Computed values

InGa₂AlSb₂As₂ (Cm), uniaxial strain ε = -1% along [001] by mBEEF → energy relative to the unstrained cell 0.176 meV/atom, uniaxial stress, positive in tension -0.617 GPa
Ag2HgSnS3Se (Cm), +2% uniaxial strain along [010], other dimensions held by r²SCAN+SOC → energy relative to the unstrained cell 2.335 meV/atom, uniaxial stress, positive in tension 1.458 GPa
Sn₃GeS₂Se₆ (P3m1), -1.6% biaxial strain parallel to (0001) by rVV10 → energy relative to the unstrained cell 4.549 meV/atom, mean in-plane stress, positive in tension -1.843 GPa
rutile RuO₂, -1.5% biaxial strain parallel to (110) by SevenNet-l3i5 (machine-learned potential) → energy relative to the unstrained cell 8.720 meV/atom, mean in-plane stress, positive in tension -8.738 GPa
Li2InAlSeS3 (P1), +1.6% biaxial strain in the (001) plane, other dimensions held by DFT-r2SCAN → energy relative to the unstrained cell 2.972 meV/atom, mean in-plane stress, positive in tension 1.297 GPa
D019 WCo₃ (P6₃/mmc), uniaxial strain ε = -1% along [0001] by DFT-HSE06 (remark: doubtful) → energy relative to the unstrained cell 1.787 meV/atom, uniaxial stress, positive in tension -4.793 GPa
Ga₃P₂Sb (I4̄m2), +1.6% biaxial strain parallel to (001) by DFT-PBEsol → energy relative to the unstrained cell 3.871 meV/atom, mean in-plane stress, positive in tension 1.766 GPa
antifluorite Ca₂Ge, +1.5% equibiaxial strain in (001), other strain components zero by DFT-PBEsol → energy relative to the unstrained cell 3.973 meV/atom, mean in-plane stress, positive in tension 1.388 GPa
CsCdTlCl6 (P312), +1.5% biaxial strain in the (0001) plane, other dimensions held by MACE-MPA-0 (machine-learned potential) → energy relative to the unstrained cell 1.845 meV/atom, mean in-plane stress, positive in tension 0.517 GPa
AlBN₂ (Cm), +1.5% equibiaxial strain in (001), other strain components zero by r²SCAN+rVV10 → energy relative to the unstrained cell 6.694 meV/atom, mean in-plane stress, positive in tension 8.209 GPa
LuScZnIn (I4/mmm), -3% biaxial strain parallel to (110) by PET-MAD-S 1.6 (machine-learned potential) → energy relative to the unstrained cell 10.33 meV/atom, mean in-plane stress, positive in tension -2.403 GPa
ordered Ge₀.₃Si₀.₇ (Imm2), uniaxial strain ε = -0.5% along [010] by DFT-r2SCAN → energy relative to the unstrained cell 0.271 meV/atom, uniaxial stress, positive in tension -0.836 GPa
BeSe (P4/nmm), [100] axis strained by +1%, remaining dimensions unchanged by PET-OMAD-S+D3(BJ) (machine-learned potential) → energy relative to the unstrained cell 0.725 meV/atom, uniaxial stress, positive in tension 1.356 GPa
AgGaTe2 (I-42d), -3% biaxial strain in the (110) plane by DFT-r2SCAN → energy relative to the unstrained cell 13.50 meV/atom, mean in-plane stress, positive in tension -2.346 GPa
Pb4STe3 (C2/m), -0.75% uniaxial strain along [010] by DFT-r2SCAN → energy relative to the unstrained cell 0.298 meV/atom, uniaxial stress, positive in tension -0.390 GPa
CaZnP (C2/m), uniaxial strain ε = +1% along [010] by r²SCAN+rVV10 → energy relative to the unstrained cell 0.522 meV/atom, uniaxial stress, positive in tension 0.788 GPa
SnTaNbO₆ (Cm), +1% equibiaxial strain in (001), other strain components zero by DFT-r2SCAN → energy relative to the unstrained cell 2.198 meV/atom, mean in-plane stress, positive in tension 2.358 GPa
BeCd3S4 (P-43m), +1% biaxial strain in the (001) plane by r²SCAN+D3(BJ)-ATM → energy relative to the unstrained cell 0.938 meV/atom, mean in-plane stress, positive in tension 0.680 GPa
β-PbO₂, +2.4% biaxial strain parallel to (100) by DFT-PBEsol → energy relative to the unstrained cell 6.687 meV/atom, mean in-plane stress, positive in tension 3.326 GPa
HfSSe (P3m1), +1% biaxial strain parallel to (0001) by r²SCAN+D3(BJ) → energy relative to the unstrained cell 2.358 meV/atom, mean in-plane stress, positive in tension 1.563 GPa
GaAl₂N₃ (Imm2), +2% biaxial strain parallel to (001) by DFT-r2SCAN → energy relative to the unstrained cell 7.230 meV/atom, mean in-plane stress, positive in tension 5.389 GPa
KLa₂NbO₆ (C2/m), +2% equibiaxial strain in (001), other strain components zero by DFT-r2SCAN → energy relative to the unstrained cell 9.161 meV/atom, mean in-plane stress, positive in tension 4.367 GPa
ordered AlP₀.₅As₀.₅ (P4̄m2), uniaxial strain ε = -2.4% along [001] by DFT-PBEsol → energy relative to the unstrained cell 2.903 meV/atom, uniaxial stress, positive in tension -1.735 GPa
SiC (I2₁2₁2₁), +1% equibiaxial strain in (001), other strain components zero by Tersoff (force field) (remark: doubtful: it relaxed to a cell whose proportions differ from the given one's by over 8%) → energy relative to the unstrained cell 3.462 meV/atom, mean in-plane stress, positive in tension 4.857 GPa
scheelite-type YVO4 (I41/a), -2% uniaxial strain along [001] by DFT-r2SCAN → energy relative to the unstrained cell 2.575 meV/atom, uniaxial stress, positive in tension -3.539 GPa
ordered Sn₀.₂₅Si₀.₇₅ (P4̄m2), uniaxial strain ε = +3% along [100] by DFT-PBEsol → energy relative to the unstrained cell 7.457 meV/atom, uniaxial stress, positive in tension 3.432 GPa
cubic BAs (F-43m), +2% biaxial strain in the (110) plane, other dimensions held by GFN1-xTB (tight binding) → energy relative to the unstrained cell 12.55 meV/atom, mean in-plane stress, positive in tension 7.332 GPa
TiRu₂RhAl₂ (Cmmm), [010] axis strained by +2.4%, remaining dimensions unchanged by MACE-MPA-0 (machine-learned potential) → energy relative to the unstrained cell 9.214 meV/atom, uniaxial stress, positive in tension 8.546 GPa
rhombohedral Al₄C₃, uniaxial strain ε = -2.4% along [112̄0] by DFT-PBEsol → energy relative to the unstrained cell 6.115 meV/atom, uniaxial stress, positive in tension -7.180 GPa
BN (P6̄m2), uniaxial strain ε = +1% along [0001] by rVV10 → energy relative to the unstrained cell 0.093 meV/atom, uniaxial stress, positive in tension 0.347 GPa
ordered Sc₀.₇₅In₀.₂₅N (Pmmm), +2.4% equibiaxial strain in (010), other strain components zero by SCAN+rVV10 → energy relative to the unstrained cell 17.82 meV/atom, mean in-plane stress, positive in tension 10.74 GPa
Ba₂CuO₂F (R3̄m), -1% biaxial strain parallel to (0001) by r²SCAN+D3(BJ)-ATM → energy relative to the unstrained cell 0.924 meV/atom, mean in-plane stress, positive in tension -0.704 GPa